Computed values

rev-vdW-DF2 gives a parallel-aligned WS2 bilayer undergoing in-plane interlayer translation from AbA BcB to AbA CaC registry (site order: bottom to top, uppercase = anion) (remark: not checked against measurements; sensitive to the choice of valence shells) a shear DW energy (FK model) of 0.992 eV/nm, a Frenkel-Kontorova tensile soliton energy of 1.577 eV/nm and a tensile domain-wall width w from the Frenkel-Kontorova (FK) model of 6.68 nm.